Mg$_2$CdSeS$_2$ [Cmc2$_1$] | r²SCAN+rVV10 | volume: 24.4 Å³/atom
Sr2Sc2Ge2O [I4/mmm] | HSE06 | volume: 22.6 Å³/atom
YZrO$_3$ [C2] | HSE06 | computed band gap: 1.20 eV
ZnSiAsP [I2$_1$2$_1$2$_1$] | HSE06 | computed band gap: 1.86 eV